Cs2SnBrI5 (space group I4mm, #107), neutral vacant cesium site (VCs), 36-atom supercell, elemental reference states by AM05 (remark: doubtful: it includes the strain energy of another functional's geometry) → energy of formation 4.06 eV
graphite (carbon) (space group P6_3/mmc, #194), neutral vacancy (VC) (site 1 of 2), +3% biaxial (0001) strain, 48-atom supercell, elemental reference states by SCC-DFTB+LJ (tight binding) (remark: doubtful: it includes the strain energy of another functional's geometry) → energy of formation 8.33 eV
In4GaAs2Sb3 (space group Cm, #8), neutral vacant indium site (VIn) (site 4 of 4), 30-atom supercell, elemental reference states by vdW-DF-cx (remark: doubtful: it includes the strain energy of another functional's geometry) → energy of formation 1.76 eV
Li2CdSnGe2 (space group R3m, #160), neutral germanium on the tin site (GeSn), 24-atom supercell, elemental reference states by DFT-PBEsol → energy of formation 0.34 eV
Sc4AlInN6 (space group Cmmm, #65), neutral vacant nitrogen site (VN) (site 1 of 4), 24-atom supercell, elemental reference states by LAK (remark: doubtful: it includes the strain energy of another functional's geometry) → energy of formation 2.66 eV
SrMg4Ti (space group P-6m2, #187), neutral vacant strontium site (VSr), 36-atom supercell, elemental reference states by PET-OMat-S (machine-learned potential) → energy of formation 1.71 eV
Si3Ge3N8 (space group Pm, #6), neutral vacant germanium site (VGe) (site 2 of 3), 28-atom supercell, elemental reference states by DFT-PBE → energy of formation 8.85 eV
spinel cadmium chromium sulfide, neutral chromium on the cadmium site (CrCd), 28-atom supercell, elemental reference states by SevenNet-0 (machine-learned potential) → energy of formation 0.26 eV
In3GaAs4 (space group P-43m, #215), neutral vacant indium site (VIn), 32-atom supercell, elemental reference states by MACE-MPA-0 (machine-learned potential) → energy of formation 1.87 eV
TaW2MoS8 (space group P-6m2), neutral S vacancy (site 3 of 4), 36-atom cell, from the pure elements by DFT (LDA) (remark: doubtful: it includes the strain energy of another functional's geometry) → energy of formation 4.12 eV
niobium disilicide (space group P3_212, #153), neutral oxygen in an interstitial position (O_i), 27-atom host supercell, Nb-rich regime by DFT-PBEsol → energy of formation -0.38 eV
HfZr3Ti2N6 (space group Cm, #8), neutral titanium on the zirconium site (TiZr) (site 1 of 3), 36-atom supercell, elemental reference states by DFT-PBEsol → energy of formation 0.14 eV
HfZr3O8 (space group Amm2, #38), neutral vacant oxygen site (VO) (site 3 of 6), 24-atom supercell, elemental reference states by DFT-PBEsol → energy of formation 6.10 eV
In4AlAs5 (space group Cm, #8), neutral vacant indium site (VIn) (site 1 of 4), 30-atom supercell, elemental reference states by DFT-r2SCAN (remark: doubtful) → energy of formation 3.83 eV
InAlPAs (space group R3m, #160), neutral arsenic on the indium site (AsIn), 28-atom supercell, elemental reference states by MACE-MPA-0+D3(BJ) (machine-learned potential) → energy of formation 1.11 eV
La5Sn3 (space group P6_3/mcm, #193), neutral vacant lanthanum site (VLa) (15-fold site), 32-atom host supercell, La-rich regime by DFT (LDA) (remark: doubtful: it includes the strain energy of another functional's geometry) → energy of formation 2.52 eV
HfTiS4, neutral hafnium on the titanium site (HfTi) in a sheet, 36-atom supercell, elemental reference states by DFT-PBE → energy of formation -0.86 eV
gold, neutral carbon in an interstitial position (C_i), 27-atom supercell, elemental reference states by DFT-PBEsol → energy of formation 4.42 eV
Ga2CS (space group R3m, #160), neutral vacant gallium site (VGa) (3-fold site), 28-atom supercell, elemental reference states by DFT-PBEsol → energy of formation 5.14 eV
Cd3HgZnSe5 (space group Cm, #8), neutral vacant cadmium site (VCd) (site 2 of 4), 40-atom supercell, elemental reference states by PET-OMAD-S+D3(BJ) (machine-learned potential) → energy of formation 2.56 eV
In2PAs (space group P-4m2, #115), neutral indium on the phosphorus site (InP), 32-atom supercell, elemental reference states by DFT-r2SCAN → energy of formation 2.48 eV
Ge5SiN8 (space group I-4, #82), neutral vacant nitrogen site (VN) (next to 2 Ge and 1 Si), 28-atom supercell, elemental reference states by DFT-PBEsol → energy of formation 3.28 eV
Cd7S5Te2 (space group R3m, #160), neutral vacant sulfur site (VS) (site 2 of 5), 42-atom supercell, elemental reference states by DFT (LDA) → energy of formation 2.79 eV
Y2Sc2Si3 (space group P-6m2, #187), neutral vacant yttrium site (VY) (3-fold site), 28-atom supercell, elemental reference states by PET-OMAD-S (machine-learned potential) → energy of formation 3.19 eV